Simulation summary

| Formula | Space group | System | Method | Remark | Result |
|---|---|---|---|---|---|
| AlTaNi₂ | P4/mmm | - | DFT-r2SCAN | - | ρ 10.51 g/cm³; mean nearest-neighbour (NN) spacing 2.514 Å; a 2.796 Å; c-axis lattice parameter 6.579 Å; mean distance between the nickel site and the 14 closest atoms 2.741 Å |
| C₂₆H₁₈Se₂ | P1̄ | - | rVV10 | doubtful: the cell isn't fully relaxed | computed E_gap 1.8 eV |
| AsS | C2/c | at 1.5 GPa | DFT (LDA) | - | computed minimum direct energy gap 0.992 eV |
| NiRbCsH₄ | I4̄m2 | lattice fixed to that of CsRbPdH₄ | DFT-PBEsol | - | conduction-band effective mass 0.71 m₀ |